Q: What does r²SCAN give for CHf4NSn2 (space group P-3m1)?
A: The absorptive part of the interband relative permittivity at 3 eV is 15 and the absorptive part of the interband relative permittivity at 5 eV is 9.9.

Task: estimate the r²SCAN result for GeO12P3Ta (space group R3c).
Answer: m_e* 3.10 m_0

Task: estimate the r2SCAN+rVV10 result for GeOSe (space group C2).
Answer: conduction-band effective mass at 6° from the c axis 0.30 m_0, electron effective mass m* along a direction tilted 6° from the reciprocal axis a* 0.74 m_0 and electron mass parallel to the b-axis 1.2 m_0

Task: estimate the r²SCAN result for Mo6VW3 (space group P2_1/m).
Answer: density of states at the Fermi level with spin-orbit coupling 0.49 per eV per atom

Task: estimate the r2SCAN+rVV10 result for F10HPPb2 (space group P-1).
Answer: average partial charge on lead by Bader partitioning 1.66 e, average partial charge on phosphorus by Bader partitioning 4.00 e, average partial charge on hydrogen by Bader partitioning 0.74 e and average partial charge on fluorine by Bader partitioning -0.80 e

Q: What does r²SCAN give for BiGeLaO5 (space group Pbca)?
A: The conduction-band density-of-states effective mass is 0.58 m_0, the effective conduction band density of states (300 K) is 1.1e+19 per cm³, the energy separation to the next conduction band is 0.29 eV, the valence-band hole effective mass is 17 m_0, the hole density-of-states effective mass is 19 m_0 and the 300 K effective density of valence-band states N_V is 2.1e+21 per cm³.

Q: What does r²SCAN give for Au4InLa5 (space group P4/mmm)?
A: The average QTAIM atomic volume of La is 23.4 Å3, the average QTAIM atomic volume of Au is 31.0 Å3 and the average QTAIM atomic volume of In is 35.0 Å3.

Task: estimate the r2SCAN+rVV10 result for SrAg2Br4 (space group C2/m).
Answer: conduction-band density-of-states effective mass 0.36 m_0, effective conduction band density of states (300 K) 5.5e+18 per cm³, energy separation to the next conduction band 2.03 eV, valence-band hole effective mass 3.1 m_0, hole density-of-states effective mass 8.5 m_0 and 300 K effective density of valence-band states N_V 6.2e+20 per cm³

Q: What does HSE give for CaF6Fr2Na (space group Fm-3m)?
A: The computed single-spin-channel band gap is 8.98 eV.

Q: What does HSE give for K2Mg2O6Po (space group C2/m)?
A: The computed minimum direct energy gap is 3.73 eV, the computed band gap with SOC is 3.49 eV and the computed direct band gap with SOC is 3.77 eV.

Task: estimate the r2SCAN+SOC result for Hf2MgO6Rb2 (space group R-3).
Answer: SOC-induced valence-band spin splitting 0.00 meV, valence-band spin-splitting strength α_v 0.00 eV Å, conduction-band spin splitting 0.00 meV and conduction band spin splitting parameter α_c 0.00 eV Å

Q: What does r2SCAN+rVV10 shifted to the HSE06 gap give for C14H20N2O2S (space group P2_1)?
A: The direct absorption onset at α = 1 μm⁻¹ is 5.07 eV, the computed onset energy in excess of the band gap E_g is 0.05 eV, the direct absorption onset at α = 10 μm⁻¹ is 5.16 eV, the α at 589 nm (direct transitions only) is 0.00 per μm and the ideal PCE at 0.5 μm absorber thickness (direct transitions only) is 0.0 %.

Task: estimate the r²SCAN result for AsZr2 (space group P-62m).
Answer: absorptive part of the interband relative permittivity at 3 eV 9.7 and absorptive part of the interband relative permittivity at 5 eV 8.2

Task: estimate the r²SCAN result for TaFeRuIr (space group Pmmm).
Answer: ΔH_f -0.37 eV atom⁻¹

Q: What does r²SCAN give for La3Ni4Zn4 (space group Immm)?
A: The absorptive part of the interband relative permittivity at 0.5 eV is 93, the absorptive part of the interband relative permittivity at 0.75 eV is 62, the absorptive part of the interband relative permittivity at 1 eV is 39, the absorptive part of the interband relative permittivity at 1.25 eV is 33, the absorptive part of the interband relative permittivity at 1.5 eV is 30 and the absorptive part of the interband relative permittivity at 2 eV is 21.

Q: What does r2SCAN+SOC give for NaLaEuF6 (space group P3)?
A: The magnetization due to electron spin is 0.64 T.